r2SCAN run on Au5Mg [C2/m] finished: calculated fundamental gap including spin–orbit effects = 0.00 eV
r2SCAN run on Sr3Ag3Sn [C2/m] finished: ΔH_f = -0.37 eV/atom
r2SCAN run on Au5Cu4Pd [P4/mmm] finished: real part of the dielectric function at 633 nm = -11, imaginary part of the dielectric constant at a wavelength of 633 nm = 9.9
r2SCAN run on LaZn5Al7 [Imm2] finished: V_zz(La) = 1.02 ×10²¹ V/m², electric field gradient asymmetry η at the lanthanum nucleus = 0.77, size of the La NMR quadrupolar coupling C_Q = 5.09 MHz, highest NQR transition frequency for La = 1.02 MHz
r2SCAN run on Ga2Cu2PdIrTi2 [P-4m2] finished: plasma frequency = 3.09 eV, rms Fermi velocity ⟨v_F²⟩^(1/2) = 3.13 ×10⁵ m/s, ρ_0 × λ = 16.6 ×10⁻¹⁶ Ω m², lowest Drude plasma frequency = 3.09 eV, ω_p,max = 3.10 eV, ρλ along the most favorable axis = 16.4 ×10⁻¹⁶ Ω m²
r2SCAN+rVV10 run on Sb2AsP [R3m] finished: V/N = 24.9 Å3/atom
r2SCAN run on CuRh5Y2Si2 [P4/mbm] finished: V_zz(Y) = -6.37 ×10²¹ V/m², electric field gradient asymmetry η at the yttrium nucleus = 0.78, V_zz(Cu) = 0.73 ×10²¹ V/m², electric field gradient asymmetry η at the copper nucleus = 0.00, size of the Cu NMR quadrupolar coupling C_Q = 3.86 MHz, highest NQR transition frequency for Cu = 1.93 MHz
r2SCAN run on Ca2H3B5O11 [C2] finished: energy above the convex hull = 5 meV per atom, atomization energy per atom = 5.99 eV/atom, density ρ = 2.69 g cm⁻³ [experiment: Ca2H3B5O11 (tyretskite, P-1): density 2.59 g/cm³ (from cell, X-ray)]